Simulation summary

Crystal	Space group	System	Theory	Remark	Result
SnLi₆GeSb₆Te₁₄	R3, #146	-	DFT (r2SCAN)	-	modulus of rigidity (G) 18 GPa; E-modulus 43 GPa
ThCr2Si2-type Ru₂BaAs₂	I4/mmm, #139	-	DFT (r2SCAN)	-	crystal density 7.51 g/cm3; energy relative to competing phases -162 meV/atom; density of states at the Fermi level 0.34 per eV per atom
copper palladium oxide (Cu₂Pd₃O₈)	Pmn2₁, #31	-	Meep, on r2SCAN+U with the gap of HSE06	-	248 nm extinction ratio as a wire-grid polarizer 39.9 dB; TM transmittance of the wire-grid polarizer at 248 nm 42 %
MnSi₃C₂N₂	P4̄m2, #115	-	DFT (r2SCAN)	-	maximum local moment m_max 3.64 μB; magnetic polarization J 0.00 T; lowest energy among non-FM spin configurations, referenced to FM -502 meV per magnetic atom
lithium palladium arsenide (Li₅Pd₄As)	P4/m, #83	-	DFT (r2SCAN)	-	enthalpy of formation -0.51 eV per atom
magnesium aluminum boride (MgAlB₄)	P6/mmm, #191	-	phonons alone in r2SCAN, at 300 K	-	electronic mean free path ℓ at T = 300 K calculated with r²SCAN 45.4 nm
AgGe₂Br₅	C2/m, #12	-	DD-RSH-CAM with spin-orbit coupling	-	computed DD-RSH-CAM minimum direct gap minus fundamental gap 0.16 eV
strontium yttrium telluride (SrY₃Te₄)	R3̄m, #166	-	DFT (r2SCAN)	-	optical transmission window width above the lowest-energy plasmon 0.00 eV; hyperbolic bandwidth 0.14 eV; C* value in CIELAB colour space 23; lightness index L* 40; colour coordinate a* 22; CIE 1976 colour parameter b* -4
LiAg₁₁Au₄ intermetallic	I4/mmm, #139	-	DFT (r2SCAN)	-	net magnetization 0.00 μ_B/atom
La₂Ba₃Ge₂S₄	R3̄m, #166	-	r2SCAN+rVV10	-	crystal density 5.08 g/cm3; energy relative to competing phases 22 meV/atom; energy of cohesion 5.21 eV per atom; density of states at the Fermi level 0.28 per eV per atom
Y₄ScRu₃ intermetallic	P4/mmm, #123	-	DFT (r2SCAN)	the magnetic order is undecided	net magnetization 0.00 μ_B/atom
Na₂SbAsSe₄	P1, #1	-	r2SCAN+rVV10	-	mean atomic volume 26.5 Å³/atom
FeZnCa₂Si₄O₁₂	C2, #5	-	r2SCAN+U	-	enthalpy of formation -2.94 eV per atom
hafnium aluminum nitride (Hf₅Al₃N)	P6₃/mcm, #193	-	DFT (r2SCAN)	-	modulus of rigidity (G) 91 GPa; E-modulus 224 GPa
niobium molybdenum nitride (NbMo₃N)	P4/nmm, #129	-	linear response in r2SCAN	-	EPC constant λ calculated with r2SCAN 0.34
cesium cadmium gallium sulfide (Cs₃CdGaS₄)	P2₁2₁2₁, #19	temperature: 300	DFT (r2SCAN)	-	lattice contribution to the c-axis thermal conductivity at 300 K from Boltzmann transport theory at the r2SCAN level 0.26 W/(m K)
sodium lead lanthanum selenide (NaPb₄LaSe₆)	I4₁/amd, #141	temperature: 300	DFT (r2SCAN)	-	lattice contribution to the c-axis thermal conductivity at 300 K from Boltzmann transport theory at the r2SCAN level 0.89 W/(m K)
Ca3NdTbTe3Se2	R3m	wavelength: 633, thickness: 10	DFT (r2SCAN)	-	variation of reflectance R with polarisation at 633 nm 25 points
HfOS (hafnium oxysulfide)	P2₁3, #198	-	DFT (r2SCAN)	-	mean atomic volume 15.3 Å³/atom
Pb5Bi4Sn2Te11Se2	P-1	temperature: 600, bands: hse06, doping: 19	Boltzmann transport at a constant relaxation time (r2SCAN's bands fitted to HSE06's, with spin-orbit coupling)	-	thermopower at 600 K for 10¹⁹ cm⁻³ hole doping within the constant scattering time approximation 207 uV/K; hole conductivity effective mass at 600 K and a carrier concentration of 10¹⁹ cm⁻³ 0.69 m_e; p-type complexity factor Nv*K* at 600 K and p = 10¹⁹ cm⁻³ 1.9; power factor S²σ at optimal hole doping at 600 K for a relaxation time of 10 fs 16.9 μW/(cm K²); p-type PF_max (best axis, 600 K, τ = 10 fs) 21.1 μW/(cm K²); p-type PF_best/PF_worst at 600 K and the optimal doping for the best axis 2.2
MgZrRhTl intermetallic	F4̄3m, #216	-	DFT (r2SCAN)	-	crystal density 9.61 g/cm3; energy relative to competing phases 158 meV/atom; energy of cohesion 4.06 eV per atom
CaY2Se3	P-3m1	-	DFT (r2SCAN)	-	mean atomic volume 24.6 Å³/atom
SrTe2	Pa-3	-	hybrid DFT (HSE06)	-	computed band gap Eg 2.52 eV
barium bismuth oxide (Ba₂BiO)	Fd3̄m, #227	-	r2SCAN+rVV10	-	ratio of the two largest principal plasma energies (smaller/larger) 1; planar-surface αs 66 %; visible light transmittance of a film 200 nm thick 4 %; localized surface plasmon resonance quality factor −ε1/ε2 at 555 nm 0.00; power reflection coefficient at 555 nm 13 %; variation of reflectance R with polarisation at 555 nm 0 points